## oxygen vacancy near the a-HfO2/a-In2O3 interface, interface 1, depth 0.0 Å into a-HfO2, CN(Hf) = 3, CN(In) = 1
HSE results
remark: one site in one model
net spin magnetic moment in charge state +2: 0.00 μ_B
d_min(Hf–Hf) across the vacancy, q = +2: 3.42 Å

## Sn on In's site with added H near the interface of amorphous HfO2 on amorphous In3GaZn2O8, 3.1 Å into the amorphous In3GaZn2O8 from interface 1
HSE results
remark: one site in one model
net spin magnetic moment in charge state +2: 0.00 μ_B

## coplanar N_S–V_S defect pair in 2D 2H-WS2 (free-standing monolayer)
HSE results
remark: such sites, shapes and spins missed their lab check
net magnetic moment from spin at q = +1: 0.0 μ_B
d_min(N–W) in charge state +1: 1.98 Å
net Bader charge of N in the +1 charge state: -1.26 e
net magnetic moment from spin at q = 0: 1 μ_B
d_min(N–W) in charge state 0: 1.98 Å
net Bader charge of N in the 0 charge state: -1.26 e

## interstitial H atom in the vicinity of the a-Al2O3/a-InGa3Zn2O8 interface, 0.1 Å from interface 2 in a-InGa3Zn2O8, bonded to 1 O for q = +1 and to 1 Ga + 1 In for q = -1
HSE results
remark: one site in one model
net spin magnetic moment in charge state -1: 0.00 μ_B
minimum bond length at the H atom (H–Ga bond), charge state -1: 1.692 Å
IAO charge of the H atom, charge state -1: -0.23 e

## oxygen vacancy near the a-Al2O3/a-InGaZn4O7 interface, d = 0.2 Å from interface 2 into a-InGaZn4O7, first shell 1 Al / 1 In / 1 Zn
HSE results
remark: one site in one model
net spin magnetic moment in charge state +1: 1 μ_B
d_min(Zn-In) across the vacancy, q = +1: 3.50 Å
Hirshfeld spin moment of the In atom carrying the most spin, charge state +1: 0.28 μ_B

## silicon substituted for carbon near the interface of SiO2 with the (11-20) face of 4H-SiC, in 4H-SiC, 2.0 Å from interface 2, site coordinated by 4 Si
HSE results
remark: one site in one model
net spin magnetic moment in charge state -1: 1 μ_B
closest-neighbor bond length of the Si atom, to another Si, charge state -1: 2.174 Å
IAO charge of the Si atom, charge state -1: -0.14 e
Hirshfeld spin moment of the Si atom carrying the most spin, charge state -1: 0.22 μ_B

## one Ar atom on free-standing monolayer 1H-WS2 with two S vacancies, one in each face and as close as they can be, at the vdW adsorption minimum
r²SCAN+rVV10 results
total spin magnetic moment: 0.00 μ_B

## interstitial H atom in the vicinity of the a-Al2O3/a-InGaZnO4 interface, 5.2 Å from interface 2 in a-Al2O3, bonded to 1 O for q = +1 and to 1 Al for q = -1
HSE results
remark: one site in one model
net spin magnetic moment in charge state -1: 0.00 μ_B
minimum bond length at the H atom (H–Al bond), charge state -1: 1.726 Å
IAO charge of the H atom, charge state -1: -0.27 e

## O vacancy near the interface of SiO2 on Si0.5Ge0.5(001) at the in-plane lattice constant of Si, 2-coordinated site (all Si) in amorphous SiO2, 2.1 Å away from interface 2
HSE results
remark: one site in one model; the defect moves or rebonds away from this site
net spin magnetic moment in charge state +2: 0.00 μ_B
d_min(Si–Si) across the vacancy, q = +2: 4.83 Å

## monolayer puckered SnS (free-standing) containing C_S
HSE results
remark: such sites, shapes and spins missed their lab check
net magnetic moment from spin at q = -2: 0.0 μ_B
d_min(C–Sn) in charge state -2: 2.18 Å
net Bader charge of C in the -2 charge state: -1.64 e

## an O vacancy near the interface of amorphous Al2O3 on amorphous SiO2, 3.7 Å into the amorphous Al2O3 from interface 1, at a site bonded to 3 Al
HSE results
remark: one site in one model
net spin magnetic moment in charge state 0: 0.00 μ_B
d_min(Al–Al) across the vacancy, q = 0: 2.54 Å

## interstitial H atom in the vicinity of the a-SiO2/a-InGaZnO4 interface, 0.9 Å from interface 1 in a-InGaZnO4, bonded to 1 O for q = +1 and to 2 Ga for q = -1
HSE results
remark: one site in one model
net spin magnetic moment in charge state -1: 0.00 μ_B
minimum bond length at the H atom (H–Ga bond), charge state -1: 1.661 Å
IAO charge of the H atom, charge state -1: -0.20 e

## regular Si-Si bond with added H near the interface of SiO2 on Si(001), within non-crystalline SiO2, 0.2 Å from interface no. 2
HSE results
remark: one site in one model; the passivant doesn't stay bonded at the defect; the defect moves or rebonds away from this site
net spin magnetic moment in charge state 0: 1 μ_B
minimum bond length at the H atom (H–Si bond), charge state 0: 1.485 Å
IAO charge of the H atom, charge state 0: -0.11 e
Hirshfeld spin moment of the Si atom carrying the most spin, charge state 0: 0.55 μ_B

## Ta_Mo-V_Te defect pair in a free-standing 2H-MoTe2 monolayer
HSE results
remark: such sites, shapes and spins missed their lab check
net magnetic moment from spin at q = +1: 2 μ_B
d_min(Ta–Te) in charge state +1: 2.72 Å
net Bader charge of Ta in the +1 charge state: 1.20 e
net magnetic moment from spin at q = 0: 1 μ_B
d_min(Ta–Te) in charge state 0: 2.72 Å
net Bader charge of Ta in the 0 charge state: 1.19 e

## Sc_Mo point defect in suspended monolayer 2H-MoSe2
HSE results
remark: such sites, shapes and spins missed their lab check
net magnetic moment from spin at q = -2: 1 μ_B
d_min(Sc–Se) in charge state -2: 2.59 Å
net Bader charge of Sc in the -2 charge state: 1.66 e

## N-decorated O vacancy near the interface of amorphous HfO2 on amorphous InGa3Zn2O8, within non-crystalline HfO2, 1.0 Å from interface no. 1
HSE results
remark: one site in one model
net spin magnetic moment in charge state +3: 0.00 μ_B
minimum bond length at the N atom (N–O bond), charge state +3: 1.424 Å
IAO charge of the N atom, charge state +3: -0.25 e